Simulation summary

With GAM, we obtain for the (010) surface of MgCd2Zn2S5 (Cm) (7.9 Å film) (remark: doubtful: it includes the strain energy of another functional's geometry) a surface energy γ of 0.41 J/m². Calculations on Ca3EuGe2As4 (Cm) with DFT-PBEsol yield an average volume per atom of 23.8 Å³/atom. With r²SCAN+D3(BJ), we obtain for ordered In₀.₇₅Ga₀.₂₅Te₀.₁₂₅Se₀.₆₂₅S₀.₂₅ (Cm) (remark: doubtful: it includes the strain energy of another functional's geometry) an E_f of -0.63 eV/atom. Calculations on substitutional As on the O site (4-fold site) in YVO₃ (Pnma) (site fraction 1/24) with DFT-PBEsol yield a ΔE_sub of 7.37 eV. With r²SCAN-L, we obtain for Y₂CoAl (P4/mmm) a magnetic moment per atom of 0.20 μB/atom. Calculations on a (100)-oriented film of KCuO₂ (approximately 9 Å thick, with Cs on the outermost K sites) with DFT-PBEsol yield a mean nearest-neighbour distance of 2.030 Å, a thickness between the outermost atoms of 7.522 Å and a separation between a replacement atom and the closest atom in the rest of the thin film of 2.698 Å. Calculations on a neutral vacant Ag site (site 3 of 3) in Pd₃Ag₂Al (C2/m) (supercell size: 36 atoms) with DFT (LDA) yield a near-Fermi-level density of states (DOS, window half-width ≈ 0.4 eV) of 0.273 states/eV per atom. Calculations on Cu₂GeSeTe₂ (Imm2) with SCAN+rVV10 (remark: doubtful: it includes the strain energy of another functional's geometry) yield an E_f of -0.12 eV/atom. Calculations on Ba₃Se₂Po(101̄0) surface (P3̄m1) (t_film = 12.3 Å) with DFT-HSE06 yield an ionization energy of 4.24 eV. With DFT-r2SCAN, we obtain for SrLa₇(100) surface (Immm) (t_film = 5.5 Å) (remark: doubtful) a near-Fermi-level density of states (DOS, window half-width ≈ 0.2 eV) of 1.472 states/eV per atom. With DFT-PBEsol, we obtain for ordered FeIn₁.₅Ga₀.₅Se₄ (C2) a near-Fermi-level density of states (DOS, window half-width ≈ 0.4 eV) of 0.388 states/eV per atom, a DOS spin polarization near EF of -92.27 %, a largest single-site spin moment (m_max) of 3.180 μ_B and a ΔE_mix vs. I4̄2m FeIn₂Se₄ and I4̄2m FeGa₂Se₄ of 2.767 meV/atom. With HSEsol, we obtain for AuCu3-type UIr₃(111) surface (t_film = 4.6 Å) a near-Fermi-level density of states (DOS, window half-width ≈ 0.2 eV) of 1.064 states/eV per atom. With HISS+SOC, we obtain for Na5BrI4 (I4/mmm) a calculated Eg of 4.70 eV. Calculations on the (001) surface of EuVO4 (I41/a) (8.5 Å film) with DFT-HSE06 yield an ionization energy of 8.20 eV. With DFT-HSE06, we obtain for a neutral native Sb interstitial in In₇AsSb₆ (I4̄m2) (28-atom supercell, elemental reference states) (remark: doubtful: it includes the strain energy of another functional's geometry) a defect formation enthalpy ΔHf of 2.76 eV. With vdW-DF3-opt2, we obtain for Sc₂Cu₂Bi(101) surface (P4/mbm) (t_film = 10.0 Å) a calculated Eg of 0.00 eV.